Calculated properties

At the GGA-PBE level, the sodium nickel oxide Na$_{2}$NiO$_{3}$ (space group No. 12) shows a cell volume per atom of 10.5 Å³/atom.